{"compound": "ordered Ga0.25Al0.75N", "space_group": "Pm", "system": "Pd at the Ga position", "method": "the study of a defect (r²SCAN, against HSE06's band edges)", "defect formation enthalpy at mid-gap E_F under the growth conditions most favourable to the defect [eV]": 6.06}
{"compound": "Hf3SiO", "space_group": "Cmcm", "method": "r²SCAN+rVV10", "formation energy [eV per atom]": -1.56}